Computed values

According to r2SCAN+U+rVV10, CrF3 in R-3 has an electron density of states mass of 11 m_e, an effective density of conduction states at 300 K of 9.2e+20 per cm³, a distance to the next conduction band of its spin of 0.07 eV, a distance to the conduction bottom of the other spin of 0.85 eV, a hole mass of 22 m_e and a hole density of states mass of 25 m_e.

According to r2SCAN+U, TiFeMgO₄ in No. 76 has an electron density of states mass of 4.1 m_e, an effective density of conduction states at 300 K of 2.1e+20 per cm³, a distance to the next conduction band of its spin of 0.00 eV, a hole mass of 50 m_e, a hole density of states mass of 19 m_e and an effective density of valence states at 300 K of 2.1e+21 per cm³.

According to r2SCAN+U, Ti₄Ba₃O₉ in No. 5 has an electron density of states mass of 4.5 m_e, an effective density of conduction states at 300 K of 2.4e+20 per cm³, a distance to the next conduction band of its spin of 0.15 eV, a hole mass of 4.8 m_e, a hole density of states mass of 4.1 m_e and an effective density of valence states at 300 K of 2.1e+20 per cm³.

According to r2SCAN+U, TaCrPdO₆ in No. 102 has an electron density of states mass of 1.2 m_e, an effective density of conduction states at 300 K of 3.1e+19 per cm³, a distance to the next conduction band of its spin of 0.12 eV, a hole mass of 8.7 m_e, a hole density of states mass of 9.8 m_e and an effective density of valence states at 300 K of 7.6e+20 per cm³.

According to r2SCAN+rVV10, Sn₂Ba₃As₄ in No. 14 has an electron density of states mass of 1.4 m_e, an effective density of conduction states at 300 K of 4.1e+19 per cm³, a distance to the next conduction band of 0.00 eV, a hole mass of 1.3 m_e, a hole density of states mass of 1.5 m_e and an effective density of valence states at 300 K of 4.8e+19 per cm³.

At the r2SCAN+rVV10 level, C6ON4 in P21/c shows an electron density of states mass of 3.9 m_e, an effective density of conduction states at 300 K of 1.9e+20 per cm³, a distance to the next conduction band of 0.00 eV, a hole mass of 4.7 m_e, a hole density of states mass of 4.1 m_e and an effective density of valence states at 300 K of 2.1e+20 per cm³.

According to DFT-r2SCAN, Cr₃Na₃SiS₈ in No. 166 has an electron density of states mass of 1.0 m_e, an effective density of conduction states at 300 K of 2.6e+19 per cm³, a distance to the next conduction band of its spin of 0.37 eV, a hole mass of 2.6 m_e, a hole density of states mass of 4.0 m_e and an effective density of valence states at 300 K of 2e+20 per cm³.

According to r2SCAN+U, CaNi2O4 in I41/amd has an electron density of states mass of 1.9 m_e, an effective density of conduction states at 300 K of 6.7e+19 per cm³, a distance to the next conduction band of its spin of 0.00 eV, a distance to the conduction bottom of the other spin of 1.55 eV, a hole mass of 1.4 m_e and a hole density of states mass of 0.99 m_e.

According to DFT-r2SCAN, Y₂Ba₉Si₆O₂₄ in No. 148 has an electron density of states mass of 0.54 m_e, an effective density of conduction states at 300 K of 9.9e+18 per cm³, a distance to the next conduction band of 0.08 eV, a hole mass of 12 m_e, a hole density of states mass of 15 m_e and an effective density of valence states at 300 K of 1.5e+21 per cm³.

At the DFT-r2SCAN level, Ca4GeS5 in I4 shows an electron density of states mass of 0.90 m_e, an effective density of conduction states at 300 K of 2.1e+19 per cm³, a distance to the next conduction band of 0.49 eV, a hole mass of 0.90 m_e, a hole density of states mass of 3.4 m_e and an effective density of valence states at 300 K of 1.6e+20 per cm³.

At the DFT-r2SCAN level, LiZn4P3 in R-3m shows an electron density of states mass of 1.1 m_e, an effective density of conduction states at 300 K of 2.7e+19 per cm³, a distance to the next conduction band of 0.99 eV, a hole mass of 0.56 m_e, a hole density of states mass of 1.0 m_e and an effective density of valence states at 300 K of 2.6e+19 per cm³.

According to r2SCAN+rVV10, SnThTl₂Te₄ in No. 10 has an electron density of states mass of 3.2 m_e, an effective density of conduction states at 300 K of 1.5e+20 per cm³, a distance to the next conduction band of 0.14 eV, a hole mass of 0.28 m_e, a hole density of states mass of 0.35 m_e and an effective density of valence states at 300 K of 5.3e+18 per cm³.

At the r2SCAN+rVV10 level, Ba4Nd2Cd3Se10 in Cmc21 shows an electron density of states mass of 0.56 m_e, an effective density of conduction states at 300 K of 1e+19 per cm³, a distance to the next conduction band of 0.00 eV, a hole mass of 1.0 m_e, a hole density of states mass of 1.5 m_e and an effective density of valence states at 300 K of 4.5e+19 per cm³.

According to r2SCAN+U, MnCmO₃ in No. 62 has an electron density of states mass of 1.5 m_e, an effective density of conduction states at 300 K of 4.4e+19 per cm³, a distance to the next conduction band of its spin of 0.87 eV, a distance to the conduction bottom of the other spin of 2.04 eV, a hole mass of 2.7 m_e and a hole density of states mass of 2.9 m_e.

At the DFT-r2SCAN level, KNaHfF6 in P-31c shows an electron density of states mass of 0.64 m_e, an effective density of conduction states at 300 K of 1.3e+19 per cm³, a distance to the next conduction band of 0.56 eV, a hole density of states mass of 44 m_e, an effective density of valence states at 300 K of 7.4e+21 per cm³ and a distance to the next valence band of 0.00 eV.

At the r2SCAN+rVV10 level, MnPS₃ in No. 162 shows an electron density of states mass of 2.4 m_e, an effective density of conduction states at 300 K of 9.2e+19 per cm³, a distance to the next conduction band of its spin of 0.01 eV, a hole mass of 4.0 m_e, a hole density of states mass of 8.9 m_e and an effective density of valence states at 300 K of 6.6e+20 per cm³.

At the DFT-r2SCAN level, Zn3(PO4)2·H2O in P21/c shows an electron density of states mass of 0.45 m_e, an effective density of conduction states at 300 K of 7.7e+18 per cm³, a distance to the next conduction band of 0.51 eV, a hole mass of 13 m_e, a hole density of states mass of 9.4 m_e and an effective density of valence states at 300 K of 7.2e+20 per cm³.

According to r2SCAN+rVV10, DyTbCl₃ in No. 12 has an electron density of states mass of 2.8 m_e, an effective density of conduction states at 300 K of 1.2e+20 per cm³, a distance to the next conduction band of 0.11 eV, a hole mass of 2.5 m_e, a hole density of states mass of 5.5 m_e and an effective density of valence states at 300 K of 3.3e+20 per cm³.

At the r2SCAN+rVV10 level, C₁₆H₁₈ClNO₂ in No. 4 shows an electron density of states mass of 5.5 m_e, an effective density of conduction states at 300 K of 3.3e+20 per cm³, a distance to the next conduction band of 0.00 eV, a hole density of states mass of 18 m_e, an effective density of valence states at 300 K of 2e+21 per cm³ and a distance to the next valence band of 0.00 eV.

At the DFT-r2SCAN level, ScPbAgF₆ in No. 163 shows an electron density of states mass of 0.79 m_e, an effective density of conduction states at 300 K of 1.8e+19 per cm³, a distance to the next conduction band of 0.59 eV, a hole mass of 22 m_e, a hole density of states mass of 18 m_e and an effective density of valence states at 300 K of 1.9e+21 per cm³.

According to r2SCAN+U, CuMg14NiO16 in P4/mmm has an electron density of states mass of 4.9 m_e, an effective density of conduction states at 300 K of 2.7e+20 per cm³, a distance to the next conduction band of its spin of 2.38 eV, a hole mass of 5.6 m_e, a hole density of states mass of 6.0 m_e and an effective density of valence states at 300 K of 3.7e+20 per cm³.

At the DFT-r2SCAN level, Cs₃U₂O₁₀P in No. 15 shows an electron density of states mass of 24 m_e, an effective density of conduction states at 300 K of 2.9e+21 per cm³, a distance to the next conduction band of 0.00 eV, a hole mass of 25 m_e, a hole density of states mass of 15 m_e and an effective density of valence states at 300 K of 1.4e+21 per cm³.

According to DFT-r2SCAN, HfMgNa₂Se₄ in No. 10 has an electron density of states mass of 1.5 m_e, an effective density of conduction states at 300 K of 4.7e+19 per cm³, a distance to the next conduction band of 1.35 eV, a hole mass of 0.87 m_e, a hole density of states mass of 1.9 m_e and an effective density of valence states at 300 K of 6.4e+19 per cm³.

According to r2SCAN+rVV10, Tl(NO₃)₃·3H₂O in No. 148 has an electron density of states mass of 1.2 m_e, an effective density of conduction states at 300 K of 3.4e+19 per cm³, a distance to the next conduction band of 0.35 eV, a hole mass of 32 m_e, a hole density of states mass of 26 m_e and an effective density of valence states at 300 K of 3.3e+21 per cm³.

At the DFT-r2SCAN level, GaHg₂RbF₈ in No. 2 shows an electron density of states mass of 0.59 m_e, an effective density of conduction states at 300 K of 1.1e+19 per cm³, a distance to the next conduction band of 2.22 eV, a hole mass of 3.3 m_e, a hole density of states mass of 9.1 m_e and an effective density of valence states at 300 K of 6.9e+20 per cm³.

At the r2SCAN+rVV10 level, Sc₃DyNa₄Te₈ in No. 166 shows an electron density of states mass of 1.7 m_e, an effective density of conduction states at 300 K of 5.4e+19 per cm³, a distance to the next conduction band of 0.00 eV, a hole mass of 0.44 m_e, a hole density of states mass of 0.99 m_e and an effective density of valence states at 300 K of 2.5e+19 per cm³.

At the DFT-r2SCAN level, Al₄EuS₇ in No. 31 shows an electron density of states mass of 0.49 m_e, an effective density of conduction states at 300 K of 8.5e+18 per cm³, a distance to the next conduction band of its spin of 0.41 eV, a distance to the conduction bottom of the other spin of 0.23 eV, a hole density of states mass of 47 m_e and an effective density of valence states at 300 K of 8.1e+21 per cm³.

According to r2SCAN+rVV10, C₈H₅ClO₃ in No. 14 has an electron density of states mass of 12 m_e, an effective density of conduction states at 300 K of 9.8e+20 per cm³, a distance to the next conduction band of 0.00 eV, a hole mass of 9.5 m_e, a hole density of states mass of 10 m_e and an effective density of valence states at 300 K of 8e+20 per cm³.

According to r2SCAN+U, TaCo₂Sr₃O₉ in No. 5 has an electron density of states mass of 2.5 m_e, an effective density of conduction states at 300 K of 1e+20 per cm³, a distance to the next conduction band of its spin of 0.73 eV, a hole mass of 1.0 m_e, a hole density of states mass of 1.8 m_e and an effective density of valence states at 300 K of 6.1e+19 per cm³.

According to DFT-r2SCAN, Mg₂BaF₆ in No. 123 has an electron density of states mass of 0.59 m_e, an effective density of conduction states at 300 K of 1.1e+19 per cm³, a distance to the next conduction band of 0.34 eV, a hole mass of 11 m_e, a hole density of states mass of 16 m_e and an effective density of valence states at 300 K of 1.7e+21 per cm³.

At the DFT-r2SCAN level, Cu2FeGeS4 in I-4 shows an electron density of states mass of 2.9 m_e, an effective density of conduction states at 300 K of 1.3e+20 per cm³, a distance to the next conduction band of its spin of 0.47 eV, a hole mass of 2.3 m_e, a hole density of states mass of 5.3 m_e and an effective density of valence states at 300 K of 3.1e+20 per cm³.

According to r2SCAN+rVV10, AlRb₂Br₅ in No. 107 has an electron density of states mass of 0.49 m_e, an effective density of conduction states at 300 K of 8.6e+18 per cm³, a distance to the next conduction band of 1.27 eV, a hole mass of 2.0 m_e, a hole density of states mass of 2.9 m_e and an effective density of valence states at 300 K of 1.2e+20 per cm³.